First-principles data

At the r2SCAN meta-GGA level, Pt2ZnAl [P4/mmm] shows a mean atomic volume of 14.3 A^3/atom.
At the r2SCAN meta-GGA level, Au8Sn3Bi3 [C2/m] shows an average Au Bader charge of -0.52 e, an average Sn Bader charge of 0.74 e and an average Bi Bader charge of 0.65 e.